crystal  case  functional  remark  result
dissociation AlH2(Me-amd)* → AlH2* + Me-amd* on the Al/Sc-terminated Al3Sc(111) surface  Me-amd: N,N'-dimethylacetamidinate  harmonic transition-state theory on rev-vdW-DF2  this method missed its lab check on barriers; DFT didn't follow the whole path  log10 of the forward rate constant in s⁻¹ (200 °C) 11.1; log10 of the forward rate constant in s⁻¹ (300 °C) 11.8; log10 of the forward rate constant in s⁻¹ (400 °C) 12.3; log10 of the backward rate constant in s⁻¹ (300 °C, per site at unit coverages) 7.1; log10 of the reaction probability per collision from the gas (300 °C) 0.0
surface step from the adsorbed cyclopentadienyl ring to the CHCHCHCHCH adsorbate on iridium (111)  -  harmonic transition-state theory on optB88-vdW//rev-vdW-DF2  the same calculation in rev-vdW-DF2 missed its lab check on barriers  log10 of the forward rate constant in s⁻¹ (200 °C) 1.0; log10 of the forward rate constant in s⁻¹ (300 °C) 3.2; log10 of the forward rate constant in s⁻¹ (400 °C) 4.7; log10 of the backward rate constant in s⁻¹ (300 °C) 4.1
the reaction cyclo[C(CHCH)CCHCHCH]* + O* → cyclo[C(CCH)CCHCHCH]* + OH* on Rh(211)  -  harmonic transition-state theory on r2SCAN+rVV10//rev-vdW-DF2  the same calculation in rev-vdW-DF2 missed its lab check on barriers; the slab's lower magnetic state isn't used  log10 of the forward rate constant in s⁻¹ (200 °C, per site at unit coverages) 0.0; log10 of the forward rate constant in s⁻¹ (300 °C, per site at unit coverages) 2.4; log10 of the forward rate constant in s⁻¹ (400 °C, per site at unit coverages) 4.1; log10 of the backward rate constant in s⁻¹ (300 °C, per site at unit coverages) -1.8
CH3CHC(a) → CH2CHC(a) + H(a) on the Mo(110) facet  -  harmonic transition-state theory on rev-vdW-DF2  this method missed its lab check on barriers  log10 of the forward rate constant in s⁻¹ (200 °C) 10.3; log10 of the forward rate constant in s⁻¹ (300 °C) 10.7; log10 of the forward rate constant in s⁻¹ (400 °C) 11.0; log10 of the backward rate constant in s⁻¹ (300 °C, per site at unit coverages) 5.6
CH3CH(CH)NCH* → CH3CHCH* + HCN* on Al/Co-terminated CoAl(110)  -  harmonic transition-state theory on RPBE//rev-vdW-DF2  -  log10 of the forward rate constant in s⁻¹ (200 °C) 8.3; log10 of the forward rate constant in s⁻¹ (300 °C) 9.3; log10 of the forward rate constant in s⁻¹ (400 °C) 9.9; log10 of the backward rate constant in s⁻¹ (300 °C, per site at unit coverages) 0.6
HCN(a) → CH(a) + N(a) on the Al-terminated (110) face of Al3Ta  -  harmonic transition-state theory on r2SCAN+rVV10//rev-vdW-DF2  the same calculation in rev-vdW-DF2 missed its lab check on barriers  log10 of the forward rate constant in s⁻¹ (200 °C) 6.7; log10 of the forward rate constant in s⁻¹ (300 °C) 7.9; log10 of the forward rate constant in s⁻¹ (400 °C) 8.7; log10 of the backward rate constant in s⁻¹ (300 °C, per site at unit coverages) 3.7; log10 of the reaction probability per collision from the gas (300 °C) 0.0
SiHOCH(CH2N(CH3)2)(CH3)* → SiOCH(CH2N(CH3)2)(CH3)* + H* on the Ni(111) surface  -  harmonic transition-state theory on optB88-vdW//rev-vdW-DF2  the same calculation in rev-vdW-DF2 missed its lab check on barriers  log10 of the forward rate constant in s⁻¹ (200 °C) 12.8; log10 of the forward rate constant in s⁻¹ (300 °C) 12.9; log10 of the forward rate constant in s⁻¹ (400 °C) 13.0; log10 of the backward rate constant in s⁻¹ (300 °C, per site at unit coverages) 9.6
CH3C(CH2)CH3(a) → CH3C(CH2)CH2(a) + H(a) on the W(110) facet  -  harmonic transition-state theory on optB88-vdW//rev-vdW-DF2  the same calculation in rev-vdW-DF2 missed its lab check on barriers  log10 of the forward rate constant in s⁻¹ (200 °C) 7.9; log10 of the forward rate constant in s⁻¹ (300 °C) 8.9; log10 of the forward rate constant in s⁻¹ (400 °C) 9.5; log10 of the backward rate constant in s⁻¹ (300 °C, per site at unit coverages) 1.6; log10 of the reaction probability per collision from the gas (300 °C) 0.0
reaction cyclo[CH2CH2CH2CH2CH2CH2]* → cyclo[CH2CH2CH2CH2CH2CH]* + H* on Al-terminated γ-TiAl(110)  -  harmonic transition-state theory on optB88-vdW//rev-vdW-DF2  the same calculation in rev-vdW-DF2 missed its lab check on barriers  log10 of the forward rate constant in s⁻¹ (200 °C) -2.7; log10 of the forward rate constant in s⁻¹ (300 °C) -0.1; log10 of the forward rate constant in s⁻¹ (400 °C) 1.7; log10 of the reaction probability per collision from the gas (300 °C) -11.2
reaction (Cp)* → cyclo[CCHCHCHCH]* + H* on Si-terminated CoSi2(111) precovered with 2.0 Co(Cp) per nm²  surface cell area 1.49 nm²  harmonic transition-state theory on RPBE//rev-vdW-DF2  -  log10 of the forward rate constant in s⁻¹ (200 °C) 8.3; log10 of the forward rate constant in s⁻¹ (300 °C) 9.2; log10 of the forward rate constant in s⁻¹ (400 °C) 9.7; log10 of the backward rate constant in s⁻¹ (300 °C, per site at unit coverages) 8.5
reaction Ti(N(CH3)2)2* → Ti(CH3NCH2)(N(CH3)2)* + H* on Si/Ti-terminated C54-TiSi2(131) (axes a < b < c)  -  harmonic transition-state theory on r2SCAN+rVV10//rev-vdW-DF2  the same calculation in rev-vdW-DF2 missed its lab check on barriers  log10 of the forward rate constant in s⁻¹ (200 °C) 7.6; log10 of the forward rate constant in s⁻¹ (300 °C) 8.3; log10 of the forward rate constant in s⁻¹ (400 °C) 8.9; log10 of the backward rate constant in s⁻¹ (300 °C, per site at unit coverages) 8.9
H loss from SiH3Cl* to give SiH2Cl* and H* on the Si-terminated (112) facet of tetragonal-phase MoSi2 already carrying 12.1 O adatoms per nm²  surface cell area 1.24 nm²  harmonic transition-state theory on rev-vdW-DF2  this method missed its lab check on clean surfaces' barriers; the surface itself rearranges; the layer has a lower arrangement that the search missed; may include a further rebuilding of the surface  log10 of the forward rate constant in s⁻¹ (200 °C) -1.7; log10 of the forward rate constant in s⁻¹ (300 °C) 0.8; log10 of the forward rate constant in s⁻¹ (400 °C) 2.6; log10 of the backward rate constant in s⁻¹ (300 °C, per site at unit coverages) 0.0